Within GGA-PBEsol, Ti₄C₃N in R3̄m, #166 is found to have a lattice constant a of 3.022 Å, a c of 29.57 Å, a density ρ of 5.145 g/cm³, an average nearest-neighbor distance ⟨d_NN⟩ of 2.121 Å and a minimum nearest-neighbour distance of 2.107 Å.